DFT-HSE06 gives a neutral He interstitial in Cs2MgPb [Cmcm] (32-atom cell) a calculated widest gap near the Fermi level of 0.380 eV and a calculated gap between filled and empty levels of 0.380 eV. r2SCAN+SOC gives a (100) slab of PdAu₂Zn₆ [C2/m] (film thickness 16.7 Å) a density of states within about 0.2 eV of the Fermi level of 0.277 states/eV per atom.